Crystal & Space group & Functional & Computed energy gap [eV] \\
\hline
Mg$_3$SnSi$_2$O$_8$ & C2/m, monoclinic & GW (G0W0 from HSE06) & 4.3 \\